Relaxed structures from a DFT study of Nb on Hf's site near the interface of monoclinic HfO2(001) on amorphous SiO2

They can include metastable forms and reference structures, such as a clean host or a free molecule. Learned potentials proposed many of the starting structures, and made any amorphous part.

A periodic cell (Hf49NbO178Si39, charge -1), relaxed in r2SCAN:
267
Lattice="11.4649 0 0 0.1224 11.5557 0 0 0 26.6217" pbc="T T T"
O 10.47 1.854 0.079
O 0.501 4.054 0.081
O 1.064 6.651 0.102
O 7.898 8.846 0.102
O 3.406 11.268 0.063
O 6.143 3.831 0.215
O 2.943 8.523 0.161
O 7.447 0.316 0.545
O 2.75 2.284 0.524
O 0.628 9.251 0.506
O 9.597 5.316 0.566
Hf 5.689 11.382 0.645
O 5.966 6.348 0.696
Nb 4.034 6.867 0.956
Hf 9.962 9.012 0.965
Hf 0.752 2.223 1.228
Hf 7.598 4.595 1.172
Hf 9.081 0.856 1.39
Hf 4.664 3.163 1.368
Hf 2.393 10.06 1.549
Hf 0.133 5.597 1.585
Hf 6.725 7.914 1.617
O 1.17 0.297 1.774
O 8.286 2.779 1.805
O 3.762 5.048 1.82
O 5.879 9.795 1.888
O 10.621 7.377 2
O 5.44 1.464 2.336
O 10.097 10.721 2.381
O 0.921 3.768 2.542
O 7.781 6.168 2.571
O 3.282 8.333 2.589
O 10.793 1.762 2.738
O 8.571 8.687 2.701
O 6.245 4.067 2.785
O 3.82 10.97 2.78
O 1.597 6.262 2.88
O 3.499 2.872 3.208
O 8.094 0.585 3.25
O 10.348 5.145 3.272
O 1.231 9.735 3.271
O 5.818 7.54 3.454
Hf 0.199 0.003 3.635
Hf 7.144 2.35 3.64
Hf 2.627 4.666 3.687
Hf 9.465 6.989 3.693
Hf 4.831 9.358 3.704
Hf 3.962 1.069 4.005
Hf 10.86 3.382 4.142
Hf 1.764 7.931 4.125
Hf 8.647 10.314 4.051
Hf 6.328 5.696 4.182
O 1.923 0.802 4.4
O 8.851 3.052 4.509
O 4.324 5.38 4.524
O 6.647 10.007 4.461
O 11.217 7.585 4.568
O 5.856 1.34 5.006
O 10.527 10.557 5.027
O 1.309 3.662 5.104
O 8.228 5.94 5.164
O 3.649 8.261 5.168
O 11.143 1.476 5.333
O 4.369 10.741 5.332
O 6.599 3.798 5.372
O 2.066 6.1 5.436
O 8.933 8.406 5.369
O 3.588 2.066 5.89
O 1.359 8.994 5.923
O 8.268 11.329 5.899
O 10.499 4.377 5.981
O 5.96 6.63 6.056
Hf 1.583 1.752 6.266
Hf 8.482 4.069 6.341
Hf 10.847 8.631 6.321
Hf 6.276 10.972 6.269
Hf 3.933 6.372 6.377
Hf 9.893 0.424 6.683
Hf 5.313 2.757 6.691
Hf 3.109 9.665 6.724
Hf 0.775 5.074 6.779
Hf 7.709 7.36 6.788
O 2.14 11.463 7.035
O 8.97 2.244 7.131
O 6.724 9.146 7.11
O 4.378 4.547 7.154
O 11.311 6.866 7.235
O 6.209 1.065 7.642
O 10.877 10.296 7.634
O 1.655 3.366 7.713
O 8.58 5.662 7.793
O 4.005 7.975 7.776
O 0.097 1.305 7.945
O 4.78 10.535 7.924
O 7.017 3.64 7.989
O 9.353 8.206 8.036
O 2.449 5.931 8.05
O 8.812 0.086 8.507
O 4.273 2.434 8.531
O 2.004 9.31 8.504
O 11.159 4.72 8.636
O 6.661 7.042 8.692
Hf 7.911 1.883 8.888
Hf 5.668 8.82 8.931
Hf 1.086 11.124 8.858
Hf 3.324 4.216 8.967
Hf 10.235 6.525 9.064
Hf 4.706 0.606 9.267
Hf 9.382 9.847 9.34
Hf 0.164 2.901 9.361
Hf 7.106 5.214 9.429
Hf 2.497 7.57 9.442
O 2.709 0.252 9.667
O 7.398 9.533 9.732
O 9.637 2.445 9.869
O 5.098 4.895 9.865
O 0.533 7.118 9.921
O 6.591 0.841 10.242
O 11.258 10.133 10.197
O 2.025 3.175 10.304
O 8.963 5.394 10.423
O 4.427 7.738 10.398
O 0.462 0.996 10.541
O 7.333 3.299 10.531
O 5.138 10.235 10.508
O 2.829 5.602 10.639
O 9.692 7.921 10.735
O 4.32 1.622 11.068
O 2.11 8.858 11.109
O 8.968 10.968 11.13
O 11.256 3.872 11.265
Hf 2.318 1.208 11.517
O 6.715 6.125 11.532
Hf 9.218 3.634 11.586
Hf 4.711 5.926 11.623
Hf 7.065 10.456 11.595
Hf 0.119 8.261 11.704
Hf 6.135 2.196 11.781
Hf 10.753 11.54 11.82
Hf 3.854 9.471 11.894
Hf 1.561 4.589 12.024
Hf 8.424 7.029 12.364
O 7.545 8.762 12.381
O 3.036 11.152 12.366
O 5.01 3.847 12.491
O 1.468 6.89 12.569
O 11.002 9.845 12.712
O 9.642 1.654 12.8
O 2.538 2.885 12.844
O 7.208 0.669 12.876
O 7.608 3.075 13.046
O 4.008 7.731 13.015
O 0.692 0.658 13.146
O 9.368 4.926 13.107
O 5.468 10.494 13.085
O 10.494 7.071 13.173
O 3.296 5.4 13.271
Si 3.997 3.087 13.536
O 4.773 1.581 13.612
Si 8.249 1.707 13.64
Si 2.72 6.89 13.587
O 0.498 4.788 13.664
Si 10.605 5.585 13.94
Si 5.031 0.031 14.235
O 1.597 9.815 14.262
O 8.09 6.927 14.359
Si 0.831 11.284 14.457
O 3.878 3.507 15.049
O 2.297 7.393 15.074
O 3.936 10.995 15.083
O 10.794 11.028 15.072
O 8.198 1.676 15.267
O 6.134 0.236 15.391
O 10.43 5.398 15.547
Si 1.595 8.785 15.529
O 8.94 9.134 15.562
O 1.536 0.41 15.701
Si 8.228 7.668 15.762
O 11.505 8.62 15.922
Si 10.347 9.77 16.004
Si 6.888 1.38 16.227
Si 2.902 11.106 16.301
O 5.992 2.734 16.43
O 6.763 7.835 16.409
Si 4.597 3.578 16.477
O 2.416 9.59 16.689
O 4.766 5.158 16.761
O 9.041 6.916 16.983
Si 10.267 5.871 17.079
O 3.523 2.965 17.508
O 10.264 10.295 17.516
O 3.427 0.308 17.561
O 0.16 6.592 17.591
O 7.216 0.778 17.694
O 4.569 7.712 17.652
Si 6.085 8.313 17.776
Si 4.202 6.148 17.919
O 6.333 9.9 17.852
O 2.624 5.987 18.128
O 10.026 4.698 18.221
Si 3.086 1.679 18.365
O 1.511 1.688 18.693
Si 7.045 11.077 18.705
Si 1.213 6.38 18.79
Si 10.083 10.569 19.084
O 4.989 5.655 19.241
O 6.652 7.7 19.183
O 8.48 10.677 19.366
O 10.752 0.365 19.458
O 1.367 7.727 19.649
O 3.993 1.729 19.683
Si 10.717 4.382 19.689
O 0.657 5.192 19.736
Si 0.399 1.462 19.854
O 10.769 9.376 19.948
O 5.958 11.376 19.861
O 11.034 2.833 19.976
Si 6.142 6.435 20.053
O 7.387 5.461 20.326
Si 0.759 8.924 20.525
O 1.837 10.145 20.463
Si 4.841 0.791 20.679
O 9.79 4.841 20.935
O 1.202 1.014 21.211
O 5.866 1.728 21.486
O 5.449 6.827 21.475
O 3.704 0.004 21.558
Si 8.326 5.018 21.566
Si 2.221 11.252 21.604
O 5.178 4.198 21.954
O 0.61 8.48 22.077
O 7.719 3.615 22.169
Si 6.213 3.018 22.373
Si 5.022 5.7 22.561
O 8.317 6.203 22.69
O 1.762 10.615 23.039
O 3.555 5.864 23.154
Si 0.81 9.327 23.449
O 6.027 5.78 23.822
O 5.978 2.488 23.889
Si 7.403 6.579 23.997
O 10.835 9.811 23.969
O 7.108 8.139 24.25
O 10.146 0.704 24.316
O 11.365 2.982 24.405
O 3.423 1.477 24.543
O 1.729 4.866 24.502
O 8.318 10.376 24.469
O 1.429 8.407 24.621
Si 3.271 5.27 24.651
O 10.658 5.449 24.771
Si 9.838 10.76 24.801
Si 4.73 2.434 24.897
O 4.099 3.913 24.997
Si 0.349 4.383 25.107
Si 11.113 1.617 25.198
O 8.126 5.964 25.309
Si 7.286 9.404 25.276
O 1.109 1.027 25.702
O 3.702 6.353 25.73
O 5.941 10.19 25.659
Si 9.663 6.195 25.802
Si 2.753 1.072 25.981
O 10.065 7.726 25.981
Si 1.441 8.129 26.224
O 5.065 1.712 26.324
O 9.991 10.757 26.413

A periodic cell (Hf49NbO178Si39, charge -1), relaxed in r2SCAN:
267
Lattice="11.4649 0 0 0.1224 11.5557 0 0 0 26.6217" pbc="T T T"
O 0.523 4.059 0.025
O 10.495 1.825 0.104
O 1.109 6.824 0.136
O 2.867 8.7 0.085
O 7.881 8.785 0.1
O 3.455 11.339 0.093
O 6.216 4.168 0.306
O 2.78 2.308 0.518
O 9.662 5.302 0.512
O 0.563 9.378 0.523
O 7.447 0.223 0.657
Hf 5.663 11.388 0.736
Nb 3.204 6.728 1.031
O 5.213 6.966 0.971
Hf 9.956 9.002 0.986
Hf 0.792 2.248 1.223
Hf 7.817 4.472 1.255
Hf 9.126 0.772 1.405
Hf 4.775 3.224 1.427
Hf 0.227 5.594 1.534
Hf 6.713 7.881 1.627
Hf 2.414 10.114 1.557
O 1.201 0.335 1.782
O 8.33 2.66 1.821
O 3.665 4.846 1.837
O 5.852 9.697 1.886
O 10.658 7.364 1.984
O 5.511 1.439 2.396
O 10.137 10.684 2.4
O 0.963 3.78 2.543
O 7.763 6.151 2.456
O 3.274 8.394 2.597
O 10.827 1.766 2.744
O 8.606 8.66 2.71
O 6.34 4.005 2.841
O 1.753 6.323 2.81
O 3.894 10.986 2.758
O 10.372 5.121 3.223
O 8.173 0.552 3.309
O 3.59 2.835 3.287
O 1.246 9.762 3.283
O 5.947 7.593 3.555
Hf 0.218 0.014 3.653
Hf 7.163 2.276 3.7
Hf 2.671 4.603 3.693
Hf 9.516 6.969 3.673
Hf 4.854 9.334 3.736
Hf 4 1.034 4.046
Hf 10.883 3.374 4.142
Hf 1.8 7.958 4.13
Hf 8.676 10.274 4.084
Hf 6.338 5.687 4.17
O 1.954 0.784 4.418
O 8.877 3.05 4.507
O 4.35 5.388 4.51
O 6.662 10.059 4.455
O 11.241 7.573 4.553
O 10.558 10.544 5.049
O 5.888 1.304 5.064
O 1.328 3.624 5.111
O 8.243 5.922 5.114
O 3.681 8.23 5.184
O 11.16 1.461 5.342
O 6.618 3.768 5.402
O 2.077 6.073 5.42
O 8.957 8.383 5.372
O 4.38 10.715 5.35
O 3.614 2.023 5.94
O 1.382 8.973 5.937
O 8.296 11.279 5.946
O 10.518 4.383 5.969
O 5.981 6.565 6.084
Hf 1.604 1.735 6.28
Hf 8.499 4.056 6.34
Hf 10.865 8.619 6.327
Hf 6.297 10.959 6.293
Hf 3.945 6.355 6.381
Hf 9.918 0.41 6.699
Hf 5.335 2.744 6.724
Hf 3.128 9.649 6.744
Hf 0.797 5.061 6.777
Hf 7.72 7.341 6.777
O 2.15 11.44 7.049
O 8.981 2.232 7.132
O 6.721 9.111 7.1
O 4.374 4.523 7.153
O 11.327 6.853 7.231
O 10.897 10.275 7.648
O 6.231 1.046 7.676
O 1.671 3.354 7.724
O 8.595 5.653 7.777
O 4.022 7.954 7.787
O 4.798 10.521 7.94
O 0.116 1.294 7.955
O 7.035 3.629 8.007
O 9.366 8.195 8.034
O 2.46 5.921 8.052
O 8.85 0.085 8.533
O 2.025 9.298 8.52
O 4.304 2.432 8.568
O 11.171 4.708 8.634
O 6.691 7.036 8.704
Hf 7.929 1.872 8.902
Hf 5.686 8.803 8.941
Hf 1.104 11.112 8.871
Hf 3.335 4.206 8.977
Hf 10.249 6.515 9.06
Hf 4.724 0.593 9.289
Hf 9.399 9.832 9.349
Hf 0.179 2.894 9.369
Hf 7.119 5.204 9.432
Hf 2.512 7.556 9.452
O 2.724 0.248 9.678
O 7.41 9.544 9.725
O 9.653 2.443 9.877
O 5.11 4.897 9.869
O 0.543 7.111 9.921
O 11.275 10.121 10.21
O 6.61 0.835 10.264
O 2.038 3.168 10.315
O 8.977 5.385 10.415
O 4.444 7.73 10.409
O 0.474 0.988 10.547
O 7.347 3.292 10.545
O 5.152 10.227 10.52
O 2.839 5.596 10.645
O 9.7 7.919 10.734
O 4.336 1.607 11.091
O 2.124 8.849 11.116
O 8.983 10.955 11.144
O 11.268 3.87 11.271
Hf 2.329 1.204 11.528
O 6.727 6.113 11.54
Hf 9.23 3.63 11.592
Hf 4.723 5.923 11.631
Hf 7.075 10.459 11.601
Hf 0.128 8.26 11.704
Hf 6.148 2.194 11.797
Hf 10.764 11.536 11.827
Hf 3.865 9.468 11.905
Hf 1.57 4.587 12.035
Hf 8.429 7.027 12.367
O 7.541 8.756 12.372
O 3.044 11.147 12.376
O 5.019 3.847 12.496
O 1.472 6.885 12.571
O 11.022 9.842 12.719
O 9.655 1.654 12.806
O 7.223 0.667 12.89
O 2.548 2.885 12.855
O 4.013 7.732 13.029
O 0.71 0.67 13.144
O 7.622 3.074 13.06
O 9.371 4.937 13.103
O 5.478 10.499 13.096
O 10.498 7.079 13.178
O 3.3 5.404 13.279
Si 4.008 3.09 13.546
O 4.784 1.585 13.63
Si 2.721 6.893 13.595
Si 8.264 1.705 13.651
O 0.499 4.789 13.671
Si 10.607 5.592 13.94
Si 5.042 0.034 14.249
O 1.606 9.831 14.271
O 8.079 6.938 14.359
Si 0.844 11.301 14.458
O 3.892 3.528 15.053
O 2.284 7.404 15.077
O 3.947 11.001 15.1
O 10.797 11.058 15.051
O 8.213 1.677 15.279
O 6.146 0.241 15.402
O 10.418 5.41 15.544
Si 1.591 8.8 15.536
O 8.937 9.159 15.521
O 1.544 0.424 15.706
Si 8.223 7.698 15.752
O 11.498 8.658 15.931
Si 10.334 9.804 15.981
Si 6.896 1.39 16.234
Si 2.906 11.115 16.312
O 6.005 2.747 16.426
O 6.768 7.875 16.417
Si 4.612 3.593 16.481
O 2.415 9.601 16.699
O 4.787 5.169 16.779
O 9.048 6.96 16.972
Si 10.262 5.902 17.07
O 3.535 2.978 17.507
O 10.209 10.352 17.482
O 3.422 0.321 17.576
O 0.162 6.614 17.572
O 4.566 7.725 17.644
O 7.208 0.799 17.708
Si 6.076 8.335 17.785
Si 4.199 6.163 17.922
O 6.308 9.924 17.871
O 2.618 5.997 18.106
O 10.009 4.741 18.217
Si 3.078 1.7 18.364
O 1.496 1.724 18.665
Si 7.026 11.101 18.72
Si 1.213 6.403 18.771
Si 10.059 10.606 19.055
O 6.628 7.722 19.197
O 4.957 5.686 19.266
O 10.732 0.401 19.432
O 8.463 10.7 19.376
O 1.376 7.758 19.618
O 3.968 1.756 19.693
Si 10.703 4.424 19.68
O 0.647 5.228 19.727
Si 0.378 1.502 19.822
O 11.013 2.871 19.95
O 10.764 9.401 19.883
O 5.941 11.411 19.876
Si 6.119 6.458 20.073
O 7.367 5.482 20.321
O 1.819 10.185 20.432
Si 0.747 8.958 20.476
Si 4.817 0.821 20.693
O 9.783 4.886 20.929
O 1.181 1.061 21.178
O 5.835 1.753 21.513
O 5.443 6.84 21.505
O 3.671 0.032 21.563
Si 8.316 5.049 21.558
Si 2.185 11.294 21.576
O 5.181 4.217 22.002
O 0.564 8.521 22.027
O 7.727 3.636 22.153
Si 6.228 3.037 22.392
Si 5.02 5.72 22.604
O 8.297 6.238 22.679
O 1.674 10.675 23.001
O 3.551 5.886 23.192
Si 0.722 9.383 23.39
O 6.061 2.499 23.915
O 6.03 5.81 23.86
O 10.732 9.821 23.91
Si 7.399 6.626 23.996
O 7.063 8.179 24.244
O 10.113 0.695 24.337
O 11.224 2.972 24.396
O 1.716 4.66 24.362
O 8.246 10.405 24.5
O 3.544 1.459 24.6
Si 3.21 5.182 24.628
O 1.339 8.49 24.577
O 10.716 5.505 24.736
Si 9.775 10.76 24.803
Si 4.825 2.447 24.941
O 4.163 3.914 24.968
Si 0.322 4.346 25.047
Si 11.09 1.603 25.207
O 8.162 6.048 25.299
Si 7.234 9.413 25.309
O 1.133 1.065 25.65
O 5.915 10.216 25.728
O 3.411 6.204 25.812
Si 9.706 6.228 25.775
Si 2.765 1.108 25.986
O 10.125 7.752 25.979
Si 1.367 8.32 26.183
O 5.239 1.839 26.396
O 9.94 10.75 26.416

A periodic cell (Hf49NbO178Si39, net moment 1 μB), relaxed in r2SCAN:
267
Lattice="11.4649 0 0 0.1224 11.5557 0 0 0 26.6217" pbc="T T T"
O 10.501 1.841 0.109
O 0.536 4.09 0.056
O 2.876 8.659 0.082
O 7.917 8.812 0.105
O 3.459 11.334 0.089
O 1.15 6.757 0.182
O 6.191 4.174 0.305
O 2.788 2.31 0.525
O 9.659 5.309 0.521
O 0.579 9.334 0.524
O 7.455 0.246 0.637
Hf 5.677 11.397 0.713
O 5.289 7.031 0.896
Nb 3.361 6.747 1.017
Hf 9.977 9.02 0.985
Hf 0.791 2.237 1.229
Hf 7.793 4.484 1.252
Hf 9.13 0.783 1.404
Hf 4.766 3.206 1.405
Hf 2.42 10.102 1.547
Hf 0.136 5.586 1.578
Hf 6.776 7.94 1.651
O 1.202 0.32 1.776
O 8.329 2.679 1.816
O 3.669 4.897 1.8
O 5.875 9.723 1.896
O 10.642 7.361 1.999
O 5.495 1.45 2.377
O 10.141 10.689 2.401
O 0.931 3.789 2.545
O 7.758 6.164 2.455
O 3.292 8.362 2.574
O 10.831 1.755 2.745
O 8.609 8.671 2.718
O 6.322 4.016 2.831
O 1.754 6.295 2.751
O 3.883 10.974 2.764
O 3.565 2.853 3.247
O 10.343 5.123 3.226
O 8.162 0.56 3.295
O 1.262 9.746 3.276
O 5.935 7.594 3.533
Hf 0.224 0.007 3.657
Hf 7.16 2.29 3.7
Hf 2.645 4.612 3.7
Hf 9.495 6.984 3.705
Hf 4.86 9.349 3.745
Hf 3.99 1.048 4.037
Hf 1.788 7.945 4.13
Hf 8.676 10.297 4.095
Hf 10.874 3.359 4.159
Hf 6.33 5.691 4.178
O 1.951 0.789 4.409
O 8.871 3.045 4.508
O 4.338 5.391 4.488
O 6.665 10.05 4.459
O 11.241 7.558 4.553
O 5.88 1.314 5.046
O 10.561 10.551 5.046
O 1.324 3.633 5.103
O 8.235 5.931 5.115
O 3.663 8.247 5.16
O 11.161 1.471 5.34
O 4.383 10.725 5.346
O 6.615 3.779 5.394
O 2.068 6.079 5.395
O 8.962 8.388 5.371
O 3.609 2.039 5.916
O 1.377 8.973 5.919
O 8.294 11.294 5.936
O 10.511 4.386 5.963
O 5.969 6.578 6.07
Hf 1.604 1.737 6.289
Hf 10.863 8.621 6.339
Hf 6.293 10.963 6.301
Hf 8.492 4.057 6.353
Hf 3.937 6.357 6.379
Hf 9.916 0.416 6.711
Hf 5.33 2.75 6.723
Hf 3.122 9.654 6.745
Hf 0.787 5.065 6.786
Hf 7.712 7.346 6.791
O 2.148 11.444 7.04
O 8.981 2.237 7.133
O 4.371 4.53 7.141
O 6.722 9.119 7.098
O 11.328 6.857 7.231
O 10.894 10.275 7.644
O 6.224 1.049 7.665
O 1.665 3.354 7.714
O 8.589 5.653 7.773
O 4.018 7.956 7.77
O 4.792 10.521 7.934
O 0.113 1.291 7.952
O 7.029 3.628 8.002
O 2.454 5.922 8.037
O 9.362 8.195 8.032
O 8.843 0.085 8.526
O 2.018 9.299 8.508
O 4.293 2.434 8.552
O 11.167 4.71 8.626
O 6.684 7.037 8.694
Hf 7.924 1.874 8.909
Hf 5.678 8.807 8.946
Hf 1.099 11.113 8.879
Hf 3.331 4.21 8.978
Hf 10.242 6.516 9.07
Hf 4.716 0.597 9.29
Hf 0.172 2.895 9.375
Hf 7.112 5.207 9.441
Hf 9.392 9.832 9.357
Hf 2.505 7.557 9.456
O 2.718 0.251 9.671
O 7.402 9.542 9.723
O 9.648 2.441 9.874
O 5.104 4.895 9.863
O 0.539 7.106 9.919
O 11.272 10.126 10.206
O 6.603 0.839 10.258
O 2.035 3.174 10.307
O 8.976 5.383 10.409
O 4.441 7.733 10.397
O 0.47 0.991 10.547
O 7.343 3.293 10.543
O 5.146 10.231 10.515
O 2.837 5.602 10.638
O 9.698 7.922 10.728
O 4.329 1.613 11.081
O 2.122 8.846 11.109
O 8.978 10.956 11.139
O 11.264 3.868 11.266
Hf 2.323 1.208 11.533
O 6.724 6.112 11.528
Hf 9.225 3.627 11.599
Hf 4.718 5.92 11.635
Hf 7.069 10.461 11.604
Hf 0.124 8.257 11.709
Hf 6.142 2.195 11.801
Hf 10.761 11.538 11.833
Hf 3.864 9.468 11.905
Hf 1.565 4.591 12.037
Hf 8.422 7.029 12.378
O 7.534 8.757 12.369
O 3.036 11.144 12.362
O 5.014 3.85 12.493
O 1.471 6.883 12.57
O 11.012 9.838 12.714
O 9.649 1.657 12.802
O 7.22 0.668 12.885
O 2.546 2.888 12.851
O 4.015 7.719 13.014
O 0.707 0.665 13.145
O 7.616 3.074 13.058
O 9.365 4.938 13.101
O 5.471 10.503 13.091
O 10.493 7.076 13.173
O 3.295 5.398 13.276
Si 4.004 3.095 13.549
O 4.781 1.589 13.621
Si 2.721 6.89 13.595
Si 8.259 1.706 13.654
O 0.49 4.787 13.666
Si 10.601 5.591 13.943
Si 5.039 0.037 14.25
O 1.604 9.829 14.266
O 8.077 6.938 14.36
Si 0.843 11.3 14.464
O 3.888 3.525 15.058
O 2.292 7.406 15.073
O 3.94 11.007 15.093
O 10.796 11.05 15.051
O 8.209 1.677 15.279
O 6.146 0.241 15.397
O 10.417 5.409 15.545
Si 1.595 8.8 15.534
O 8.941 9.149 15.528
O 1.541 0.423 15.709
Si 8.222 7.692 15.76
O 11.503 8.649 15.927
Si 10.339 9.796 15.987
Si 6.894 1.388 16.238
Si 2.906 11.116 16.314
O 6 2.742 16.429
O 6.763 7.876 16.412
Si 4.607 3.588 16.489
O 2.418 9.6 16.695
O 4.787 5.164 16.785
O 9.038 6.943 16.976
Si 10.258 5.891 17.077
O 3.529 2.974 17.513
O 10.225 10.341 17.488
O 3.426 0.319 17.576
O 0.155 6.608 17.579
O 4.563 7.722 17.645
O 7.208 0.793 17.709
Si 6.072 8.336 17.78
Si 4.198 6.16 17.925
O 6.301 9.925 17.868
O 2.617 5.993 18.105
O 10.011 4.723 18.218
Si 3.077 1.694 18.371
O 1.499 1.705 18.684
Si 7.027 11.094 18.72
Si 1.211 6.39 18.773
Si 10.062 10.591 19.061
O 6.635 7.723 19.189
O 4.957 5.689 19.272
O 10.733 0.384 19.448
O 8.464 10.685 19.371
O 1.372 7.738 19.632
O 3.971 1.747 19.699
Si 10.709 4.405 19.681
O 0.654 5.206 19.724
Si 0.379 1.483 19.839
O 10.761 9.385 19.895
O 5.95 11.405 19.884
O 11.015 2.854 19.967
Si 6.126 6.462 20.066
O 7.372 5.486 20.325
O 1.82 10.161 20.45
Si 0.743 8.939 20.486
Si 4.818 0.809 20.696
O 9.79 4.878 20.93
O 1.179 1.036 21.2
O 5.829 1.747 21.523
O 5.458 6.849 21.504
O 3.675 0.018 21.569
Si 8.324 5.043 21.554
Si 2.191 11.271 21.588
O 5.186 4.222 22.006
O 0.558 8.501 22.04
O 7.73 3.632 22.151
Si 6.23 3.036 22.384
Si 5.031 5.729 22.594
O 8.307 6.222 22.69
O 1.699 10.64 23.023
O 3.56 5.896 23.187
Si 0.739 9.354 23.403
O 6.061 2.513 23.916
O 6.024 5.826 23.867
O 10.759 9.816 23.942
Si 7.404 6.623 23.993
O 7.095 8.182 24.249
O 10.131 0.704 24.338
O 11.251 2.987 24.416
O 1.722 4.695 24.384
O 8.268 10.42 24.506
O 3.539 1.468 24.599
Si 3.224 5.197 24.616
O 1.333 8.431 24.59
O 10.715 5.506 24.751
Si 9.799 10.768 24.806
Si 4.821 2.456 24.928
O 4.157 3.924 24.985
Si 0.335 4.363 25.068
Si 11.1 1.613 25.21
O 8.154 6.05 25.314
Si 7.259 9.42 25.301
O 1.137 1.073 25.673
O 5.931 10.207 25.729
O 3.431 6.225 25.807
Si 9.698 6.231 25.774
Si 2.771 1.109 25.986
O 10.15 7.741 25.998
Si 1.368 8.254 26.192
O 5.233 1.842 26.388
O 9.964 10.764 26.424
